When Ga-site Cr at a perfect 60° dislocation with Ga core in cubic GaAs in F-43m (Burgers vector 1/2⟨110⟩, line along ⟨110⟩, glide plane (111), core structure: glide set, with a 5/7 ring and a single period, one defect per 16.0 Å of line) is calculated with HSE06 on r²SCAN geometries (remark: the same calculation in r2SCAN missed its lab check in Si; includes the potential of a charged line, which depends on the cell), the defect–dislocation interaction energy, attraction counted as positive, Fermi energy 0.17 eV above the valence band edge is 0.69 eV and the defect–dislocation interaction energy, attraction counted as positive, Fermi energy 1.08 eV above the valence band edge is 0.89 eV.
When Mn_Ge at a Lomer edge dislocation in cubic Ge in Fd-3m (Burgers vector 1/2⟨110⟩, line along ⟨110⟩, glide plane (001), core structure: 5/7 ring, one defect per 16.1 Å of line) is calculated with DFT (r2SCAN) (remark: this method missed its lab check in Si; the clean dislocation would itself be charged; the crystal between the cell's cores is strongly sheared), the dislocation binding energy (positive = attractive), E_F at 12% of the gap above the VBM, charge -2 at the core and 0 in the bulk is 1.08 eV.
When In on Si's site at the C core of the 90° Shockley partial in SiC in F-43m (Burgers vector 1/6⟨112⟩, line along ⟨110⟩, glide plane (111), core structure: glide set, with the double-period reconstruction, one defect per 12.3 Å of line) is calculated with dielectric-dependent r²SCAN hybrid on r²SCAN geometries (remark: the same calculation in r2SCAN missed its lab check in Si), the E_b to the dislocation (q = -1, E_b > 0 attractive) is 1.22 eV.